DFT results

At the DFT (LDA) level, rhombohedral VTa11N12 (space group R32, no. 155) shows a magnetization M of 0.00 μB per atom. According to DFT-r2SCAN, tetragonal Zr2BiO2 (space group I4/mmm, no. 139) has an E_form of -2.37 eV/atom. According to DFT-r2SCAN, AuSb2 (space group C2/c) has a computed energy gap of 0.00 eV. Experimentally, AuSb2 (C2) has a band gap of 0 eV (a metal, no gap). At the DFT-r2SCAN level, tetragonal Pd13Cr3 (space group I4/mmm, no. 139) shows a D_calc of 10.79 g/cm^3, a formation energy ΔEcp relative to the most competing phases of 1 meV/atom, a cohesive energy Ec of 4.10 eV/atom and a N(EF) of 1.43 per eV per atom. At the DFT-r2SCAN level, tetragonal Co2Fe (space group I4/mmm, no. 139) shows a cell volume per atom of 11.2 Å³ per atom. At the HSE06 with spin-orbit coupling where it matters, at 300 K level, cubic perovskite AlLaO3 shows a density of states effective mass for electrons mde with the HSE06 hybrid functional of 0.73 mₑ. According to DFT-r2SCAN, tetragonal Ni4NpAs2 (space group P4_2/mnm, no. 136) has an E_form of -0.56 eV/atom. At the G0W0 from r2SCAN level, trigonal K2PtC6N6 (space group P-31m, no. 162) (start: r²SCAN) shows a G0W0-corrected r2SCAN minimum direct band gap of 9.30 eV and a lowest direct bandgap relative to the fundamental bandgap (one-shot GW from r2SCAN) of 0.00 eV. According to r2SCAN+rVV10, a neutral Te vacancy in CsDy2Ag3Te5 (space group Cmcm) (Te-rich) has a ΔEf of 2.19 eV. At the DFT-PBEsol level, orthorhombic NiGe shows a mean formation energy of a set of vacancies of 1.33 eV. According to the study of a defect (r2SCAN, against HSE06's band edges), Ge on O's site in antiperovskite Ca3SnO (space group Pm-3m) has a defect formation energy E_f (EF at midgap, most favorable chemical potentials) of 3.73 eV. According to DFT-r2SCAN, tetragonal SnNi23Co8 (space group P4/mmm, no. 123) (remark: the magnetic order is undecided) has a magnetization M of 0.98 μB per atom.